Compound & Space group & Case & Functional & Remark & Result & lab value \\
\hline
lanthanum yttrium lutetium oxide (La$_2$YLuO$_6$) & #156 & (0001) plane strained biaxially by -1.5% & MACE-MPA-0 (machine-learned potential) & - & energy relative to the unstrained cell 5.115 meV/atom; mean in-plane stress, positive in tension -3.744 GPa & - \\
SiGeO4 & P21/c & +2.25% biaxial strain in the (001) plane & DFT-PBEsol & - & mean electron mass 0.33 electron masses & - \\
potassium tantalum niobium oxide (K$_2$TaNbO$_6$) & #160 & - & hybrid DFT (HSE06) & - & calculated band gap 3.60 eV & KTa0.5Nb0.5O3 (alloy): band gap 3.6 eV \\
gallium scandium oxide (GaScO$_3$) & #161 & cell parameters taken from GaAlO$_3$ & AM05 & doubtful & mean electron mass 2.43 electron masses & - \\
Sc3AlN4 & R-3m & - & DFT-PBEsol & - & density 4.317 g/cm³; mean distance to the nearest neighbour 2.176 Å; lattice constant a 3.100 Å; lattice constant c 60.41 Å; mean distance from the Al site to its 6 nearest neighbours 2.114 Å & - \\
Ti2ZrWSi4 & Pm & - & PET-OMat-S (machine-learned potential) & - & volume 15.3 Å³ per atom & - \\
zirconium titanium nitride (ZrTi$_2$N$_3$) & #164 & pressure: 2.5 GPa & DFT-PBEsol & - & lattice constant a 3.051 Å; lattice constant c 7.472 Å; density 6.313 g/cm³; mean distance to the nearest neighbour 2.138 Å; shortest distance from Zr to its first shell of neighbours 2.234 Å; longest distance from Zr to its first shell of neighbours 2.234 Å & - \\
hafnium titanium silicide (HfTiSi$_4$) & #38 & - & DFT-PBEsol & doubtful: it includes the strain energy of another functional's geometry & energy of formation -0.67 eV per atom & - \\
rock-salt AlAs & Fm-3m & - & revPBE+D3(BJ) & - & bulk modulus 97 GPa & AlAs (zincblende, F-43m): bulk modulus 74 GPa \\
Ca-Pb compound Ca$_3$Pb & #221 & under uniaxial strain of -1.6% in the [001] direction & PET-OMAD-S (machine-learned potential) & - & energy relative to the unstrained cell 1.143 meV/atom; uniaxial stress, positive in tension -0.730 GPa & - \\
In2Si2O7 & C2/m & +2.4% uniaxial strain along [100] & DFT-PBEsol & - & energy relative to the unstrained cell 3.917 meV/atom; uniaxial stress, positive in tension 4.436 GPa & - \\
hafnium zirconium oxide (Hf$_3$ZrO$_8$) & #12 & (001) plane strained biaxially by -3% & DFT-PBE & - & hole mass (harmonic mean over directions) 3.571 m_e; energy relative to the unstrained cell 21.97 meV/atom; mean in-plane stress, positive in tension -9.341 GPa & - \\